With DD-PBE0, we obtain for Cl_O in amorphous In-Ga-Zn-O (In:Ga:Zn = 2:1:1) (remark: a learned potential made the glass; not checked against measurements; the sites that gave a value needn't be typical) a standard deviation over sites of the Fermi level, counted upwards from the conduction band minimum, at which the ion takes two electrons and parts into a neutral O vacancy and a distant ion (charge +1) of 0.26 eV.
With r2SCAN, we obtain for Cl on O's site in amorphous Ga2O3 (remark: a learned potential made the glass; not checked against measurements) a standard deviation over sites of the Fermi level, counted upwards from the conduction band minimum, at which the ion takes two electrons and parts into a neutral O vacancy and a distant ion (charge +1) of 0.19 eV.